{"formula": "gaseous triaz⁻", "case": "singlet, anion of: the neutral radical of the 1,3-diisopropyltriazenido ligand", "xc": "ωB97X-D3(BJ)", "Hirshfeld charge on each CH3 group [e]": -0.06, "Hirshfeld charge on each CH group [e]": -0.04, "minimum Hirshfeld charge on a single N atom [e]": -0.29, "most positive N net atomic charge by Hirshfeld partitioning [e]": -0.12}
{"formula": "amorphous Ga-Zn mixed oxide with a molar Ga-to-Zn ratio of 1:5", "case": "O atom (bonded to 1 Ga and 3 Zn; 3.09 Å from the defect) at an O vacancy (charge +2; the missing O was bonded to 4 Zn; nearest metals Zn at 1.9 Å, Zn at 2.4 Å, Zn at 2.7 Å, Zn at 2.8 Å and Ga at 3.1 Å)", "xc": "r²SCAN", "remark": "such values missed their lab check; a learned potential made the glass; includes a lasting rearrangement of the glass", "¹⁷O QCC (C_Q) [MHz]": 2.02, "asymmetry parameter of the nuclear quadrupole interaction": 0.39}
{"formula": "wurtzite AlN with In on 16.7% of the cation sites", "case": "stress-free, one quasi-random Al40In8N48 cell", "xc": "r²SCAN", "remark": "not checked against measurements", "a lattice parameter [angstrom]": 3.177, "c-axis lattice parameter [angstrom]": 5.109}
{"formula": "CHC adsorbed on Rh(111) with an I precoverage of 4.0 nm⁻²", "case": "supercell area of 1.01 nm²", "xc": "r2SCAN+rVV10//rev-vdW-DF2", "remark": "the same calculation in rev-vdW-DF2 missed its lab check on clean surfaces; the slab's lower magnetic state isn't used", "formation energy w.r.t. CH4(g) + H2(g) [eV]": 3.32, "change in adsorption energy relative to the clean surface (positive = weaker binding) [eV]": 0.75}
{"formula": "the gas-phase ion-pair formation e⁻ + RhCp(C2H4)2 → RhCp(C2H4)⁻ + C2H4⁺ + e⁻", "xc": "B2GP-PLYP-D3(BJ)//ωB97X-D3(BJ)", "remark": "not checked against measurements", "thermodynamic energy threshold E_thr at 0 K [eV]": 11.20}
{"formula": "pristine TiN(100)", "case": "bis(ethylcyclopentadienyl)ruthenium adsorbed on a full inhibitor layer of hexafluoroacetylacetone (enol) (bound by Hhfac → C5HO2F6* + ½ H2; 2.8 per nm²), less one molecule per cell,, surface cell area 1.78 nm²", "xc": "optB88-vdW//r2SCAN+rVV10", "remark": "not checked against measurements; its electronic state is in doubt", "adsorption energy of the intact molecule, negative when bound [eV]": -0.84}
{"formula": "gaseous BEt2⁻", "case": "singlet, anion of: diethylboron", "xc": "ωB97X-D3(BJ)", "charge on the B atom from Hirshfeld population analysis (HPA) [e]": -0.33, "sum of Hirshfeld atomic charges within each ethyl group [e]": -0.33}
{"formula": "rs-GaN with 8.33 cation% Gd", "case": "fully relaxed, single Ga44Gd4N48 SQS", "xc": "HSE06 on r2SCAN+rVV10 geometries", "remark": "this method missed its lab check; 4f levels left out", "theoretical VBM–CBM gap (counting any defect levels) [eV]": 1.81}
{"formula": "gas-phase reaction GeEt4 + NH3 → GeEt3(NH2) + C2H6", "xc": "transition-state theory on r2SCAN-D4//PBE0-D3(BJ)", "remark": "not checked against measurements; the barrier from the reactants' complex may be much higher", "log10 of the pseudo-first-order rate constant in s⁻¹ at 100 Pa of co-reactant and 200 °C": -21.5, "log10 of the pseudo-first-order rate constant in s⁻¹ at 100 Pa of co-reactant and 300 °C": -17.2, "log10 of the pseudo-first-order rate constant in s⁻¹ at 100 Pa of co-reactant and 400 °C": -14.1}
{"formula": "clean Cu(111)", "case": "surface Cu atom (bonded to 9 Cu, and to N of the adsorbate; 0.1 Å above the adsorbate-free surface's top heavy atom; one of 2 alike) beside intact adsorbed ethylenediamine, coverage = 1.14/nm2", "xc": "PBEsol ΔSCF on r2SCAN+rVV10 geometries", "remark": "its lab check passed, but had no case like this", "binding energy E_b of the copper 2p3/2 level with respect to the Fermi energy after calibration to one experimental line [eV]": 932.54, "Cu 2p3/2 binding energy shift relative to the substrate peak [eV]": -0.27}
{"formula": "Si(100)-(2×1), with one H on each dimer atom", "case": "band of the rock of CH3 bonded to C (mixed with the C-C stretch of CH3 bonded to C; N-C stretch of CH3 bonded to N; the 3rd highest in wavenumber of 4 such; one mode per cell) at the reacting site after the step Si-H* + Hf(NEtMe)4 → Si-Hf(NEtMe)3* + HNEtMe, 1.2 nm² cell", "xc": "GGA-PBEsol", "remark": "not checked against measurements; the product may have lower forms; rough, from few k-points", "per-cell infrared absorption intensity summed over x and y in the surface plane [km/mol]": 62}
{"formula": "reaction CoCp(CO)2* → Co(cyclo[CCHCHCHCH])(CO)2* + H* on Si-terminated CoSi2(111)", "xc": "optB88-vdW//rev-vdW-DF2", "remark": "this method puts whole depositions too far uphill", "reaction energy with each species adsorbed separately [eV]": 0.01}